Calculated properties

We ran rev-vdW-DF2 on an atomically thin sheet of In5GaSe4S2 (Cm) (1-layer slab) and found that its cleavage energy E_cl is 0.25 J m⁻².

When WSTe (R3m) is calculated with PBE0@PBE, the calculated E_gap is 1.51 eV.

When the (001) surface plane of Ni3Sn4 (C2/m) (5.0 Å thin film) is calculated with DFT (PBEsol), the density of states N(E) averaged over approximately E_F ± 0.2 eV is 0.714 states/eV per atom.

When substitutional Sb on the Sn site (Sb_Sn) in ordered Sn0.25Si0.75 (P3m1) (1 in every 9 substituted) is calculated with PET-OMat-S (machine-learned potential), the substitution energy is 0.30 eV.